LDA gives CaMg₃N₆P₂ [P1] an electron band mass of 0.47 m_e.

LDA gives MgSe₃Sn₂TeZn [Cm] (remark: doubtful: the gap is so narrow that the bands may be inverted) an electron band mass of 0.23 m_e.

OFR2 predicts that Ba₂O₉SrZr₃ [P3m1] (remark: doubtful) has an electron band mass of 0.50 m_e.

r2SCAN+D3(BJ) gives PbCdBr2I2 [C2/m] (remark: doubtful) an electron band mass of 0.38 m_e.

r²SCAN gives Cl₂F₂InNa [P4/mmm] an electron band mass of 0.39 m_e.

r2SCAN+D3(BJ) gives Ga₂LiNaTe₄ [I4̄] an electron band mass of 0.59 m_e.

mTASK gives BGaInP₃ [P3m1] an electron band mass of 0.20 m_e.

r²SCAN predicts that GeLi₂PbSe₄ [I4̄2m] has an electron band mass of 0.37 m_e.

GGA-PBEsol predicts that Al₂Au₂SSe₃ [C2] has an electron band mass of 0.28 m_e.

GGA-PBEsol predicts that MgLiAgTiSe4 [I-4] has an electron band mass of 0.78 m_e.

TPSS gives Pb₆SSe₅ [C2/m] (remark: doubtful) an electron band mass of 0.13 m_e.

mBJ gives BiGe₂S₅Sb [Cm] an electron band mass of 0.32 m_e.

PBEsol+D3 gives AgBeCuS₄Si [I4̄] an electron band mass of 0.25 m_e.

HSE gives HgMg₅O₆ [P3̄m1] an electron band mass of 0.66 m_e.

r²SCAN predicts that FGdTe [P4/nmm] has an electron band mass of 0.37 m_e.

GGA-PBEsol gives CdPb₂Se₄Sn [Pm] an electron band mass of 0.41 m_e.

GGA-PBEsol gives Li₃S₃Sc₂Te₃Y [P31m] an electron band mass of 1.35 m_e.

r2SCAN+rVV10 predicts that Na2CaPbCl6 [R3] has an electron band mass of 1.35 m_e.

r2SCAN+D3(BJ)-ATM gives CsKNb2O6 [R3m] an electron band mass of 1.37 m_e.

MS-B86bl gives Bi₂MgRb₂Sr [P4̄m2] an electron band mass of 0.11 m_e.

r²SCAN predicts that O₈SiTiZr₂ [Imm2] (remark: doubtful) has an electron band mass of 1.82 m_e.

r2SCAN+D3(BJ) predicts that CuH4WNS4 [I-4] has an electron band mass of 2.38 m_e.

AM05 gives CsO₆SbTe [P312] an electron band mass of 0.51 m_e.

HSE12 predicts that As₂Ba₂Sr [P3̄m1] has an electron band mass of 0.40 m_e.

r²SCAN predicts that Ag₂AlCl₆Na [R3] has an electron band mass of 0.37 m_e.

WC gives Rb3ClBr2 [P-3m1] an electron band mass of 0.40 m_e.

r²SCAN predicts that CdAl₂O₄ (cadmium aluminate) [P4̄2m] has an electron band mass of 0.37 m_e.

r²SCAN predicts that BeIn₂N₄Si [I4̄2m] has an electron band mass of 0.22 m_e.

LDA predicts that AsS₃Sb [Pmn2₁] has an electron band mass of 0.43 m_e.

vdW-DF3-opt2 predicts that AlInLi₂Se₄ [I4̄] has an electron band mass of 0.25 m_e.

LDA gives ZnCN₂ (zinc cyanamide) [R3̄m] an electron band mass of 0.72 m_e.

GGA-PBEsol predicts that Hg₄Na₄SeTe₃ [Cm] has an electron band mass of 0.28 m_e.